First-principles data

TaWMo4 (Cmmm), -2% biaxial strain in the (010) plane; GGA-PBEsol; V/N 15.3 Å³/atom
K₂CdZrO₄ (I-4); r²SCAN; V/N 18.6 Å³/atom
Ca₄NSbTe (Cmcm); PET-OMAD-S (machine-learned potential); V/N 25.3 Å³/atom
BaAuSi (P6₃/mmc); AM05; V/N 26.3 Å³/atom
La₂Rh₃Ni (R-3m); HSE; V/N 17.8 Å³/atom
chalcopyrite-type ZnSnSb₂, -2% uniaxial strain along [110]; GGA-PBEsol; V/N 30.7 Å³/atom
HgZn4STe4 (R3m); r²SCAN+D3(BJ); V/N 27.5 Å³/atom
PbSnS₂ (R3m); DFT-LDA; V/N 24.5 Å³/atom
Ag₂PbCdCl₆ (R3); GGA-PBEsol; V/N 25.0 Å³/atom
Ga₃AlP₂N₂ (Cmm2); r²SCAN; V/N 15.3 Å³/atom
EuFeCoP₂ (I-4m2); MACE-MPA-0 (machine-learned potential); V/N 14.8 Å³/atom
RbScC₂S₂O₄ (P-1); GGA-PBEsol; V/N 17.9 Å³/atom